First-principles data

Formula & Symmetry & Theory & Remark & Bulk over shear modulus & Longitudinal sound speed [km/s] & Transverse sound speed [km/s] & Mean sound speed [km/s] & Debye temperature [K] & Minimum lattice thermal conductivity [W/(m K)] \\
\hline
Sc5Sb4Te & Immm & r²SCAN+rVV10 & metallic, and in good metals electrons carry most of the heat & 1.64 & 4.86 & 2.82 & 3.12 & 318 & 0.68 \\
Rb$_2$Co(SeO$_4$)$_2$·6H$_2$O & P2$_1$/c, No. 14 & r²SCAN+U & - & 2.85 & 3.65 & 1.78 & 2.00 & 263 & 0.78 \\
La1 O20 Ti11 & P-1, No. 2 & r²SCAN+U & - & 2.06 & 7.41 & 4.02 & 4.49 & 598 & 1.7 \\
B29 Na2 & Imm2, No. 44 & DFT-r2SCAN & metallic, and in good metals electrons carry most of the heat & 1.26 & 12.1 & 7.52 & 8.29 & 1232 & 3.8 \\
Nb8 Pd1 & I4/mmm, No. 139 & DFT-r2SCAN & metallic, and in good metals electrons carry most of the heat & 3.62 & 5.32 & 2.39 & 2.70 & 308 & 0.83 \\
SrScGa4 & P6/mmm & DFT-r2SCAN & metallic, and in good metals electrons carry most of the heat & 1.41 & 4.85 & 2.93 & 3.24 & 345 & 0.76 \\
F6 In2 Mg1 Zn1 & Fm-3m, No. 225 & DFT-r2SCAN & - & 2.44 & 4.91 & 2.53 & 2.83 & 352 & 0.97 \\
Ag1 Sc1 Y2 & Imm2, No. 44 & DFT-r2SCAN & metallic, and in good metals electrons carry most of the heat & 1.75 & 4.29 & 2.44 & 2.72 & 271 & 0.57 \\